Simulation summary

r2SCAN predicts that TiMg2CeN4 (Pmn21) has an energy separation between the two highest valence bands of 0.01 eV.
r2SCAN gives PaAgLi2S4 (P2/m) an electron DOS effective mass of 11 m_0, an effective conduction band density of states (300 K) of 9.7e+20 cm⁻³, an energy separation between the two lowest conduction bands of 0.13 eV, a m_h* of 0.57 m_0, a valence band DOS mass of 0.70 m_0 and a valence band effective density of states N_v at room temperature of 1.5e+19 cm⁻³.